Task: estimate the DFT-r2SCAN result for IrFeCaGe₂ (I4̄m2, tetragonal) (ε_biax = +1.5% in the (100) plane).
Answer: density of states within about 0.2 eV of the Fermi level 0.526 states/eV per atom, spin polarisation near the Fermi level -9.09 %, largest spin moment on one atom 2.838 μB, energy relative to the unstrained cell 4.283 meV/atom and mean in-plane stress, positive in tension 2.575 GPa

Q: What does rMS-RPBEl give for WV₂Si₆ (C222, orthorhombic) (-2% [001] uniaxial strain)?
A: The density of states within about 0.2 eV of the Fermi level is 0.390 states/eV per atom.

Q: What does DFT (LDA) give for Ga₂Pt₃Mg₃ (Immm, orthorhombic)?
A: The density of states within about 0.2 eV of the Fermi level is 0.281 states/eV per atom.

Q: What does SOGGA give for InPtMn₂ (F4̄3m, cubic)?
A: The density of states within about 0.2 eV of the Fermi level is 0.542 states/eV per atom, the mean Fermi velocity is 3.912 10⁵ m/s, the spin polarisation near the Fermi level is -17.56 % and the largest spin moment on one atom is 3.569 μB.

Task: estimate the DFT-r2SCAN result for ZnInPO (Pmc21) (-2.25% uniaxial strain along [100], other dimensions held).
Answer: density of states within about 0.2 eV of the Fermi level 0.050 states/eV per atom, energy relative to the unstrained cell 5.225 meV/atom and uniaxial stress, positive in tension -4.089 GPa

Q: What does MS-PBEl give for Ir₂PuSi₂ (P4/nmm, tetragonal) (remark: not the ground state)?
A: The density of states within about 0.2 eV of the Fermi level is 2.097 states/eV per atom, the spin polarisation near the Fermi level is 77.82 % and the largest spin moment on one atom is 4.934 μB.

Task: estimate the DFT-PBEsol result for AuAg₂Sb₄ (C2/m, monoclinic) (ε_biax = -0.5% in the (001) plane).
Answer: density of states within about 0.2 eV of the Fermi level 0.491 states/eV per atom, energy relative to the unstrained cell 0.342 meV/atom and mean in-plane stress, positive in tension -0.305 GPa

Q: What does mTASK give for AuIrBa₂ (R3m, rhombohedral) (ε_biax = -2.4% in the (0001) plane) (remark: doubtful: the average over energy may be far from the value at the Fermi level itself, and can even change the other way)?
A: The density of states within about 0.2 eV of the Fermi level is 0.562 states/eV per atom.

Task: estimate the LDA (VWN) result for Zr4TaN4 (I4/m) (+3% biaxial strain in the (001) plane).
Answer: density of states within about 0.2 eV of the Fermi level 0.413 states/eV per atom

Q: What does r2SCAN+rVV10 give for Zr₂SnSe₃Te₃ (P3m1, trigonal)?
A: The density of states within about 0.2 eV of the Fermi level is 0.144 states/eV per atom.

Task: estimate the DFT-PBEsol result for Au₂BaSi (P6₃/mmc, hexagonal).
Answer: density of states within about 0.2 eV of the Fermi level 0.440 states/eV per atom, shear modulus (Hill average) 23.06 GPa, Young's modulus (Hill average) 62.07 GPa, elastic constant C11 107.0 GPa, elastic constant C12 55.15 GPa and elastic constant C13 48.05 GPa

Q: What does DFT-r2SCAN give for MgInSnP (P4mm)?
A: The density of states within about 0.2 eV of the Fermi level is 0.320 states/eV per atom and the mean Fermi velocity is 6.622 10⁵ m/s.